We ran r2SCAN meta-GGA on HfB2 in No. 191 and found that its average Bader charge of Hf is 1.64 e and its average Bader charge of B is -0.82 e.